## near-interface Si vacancy at nitrided SiO₂ on the polar faces of 4H-SiC, 3.2 Å into the 4H-SiC from interface 1, the Si face, (0001), of 4H-SiC against nitrided SiO2, at a site bonded to 4 C
DFT-r2SCAN results
remark: one site in one model; the defect moves or rebonds away from this site; its rebonding leaves an atom further out short of a bond; the same calculation in HSE06 missed its lab check
+2/+1 CTL referenced to the 4H-SiC VBM: 0.64 eV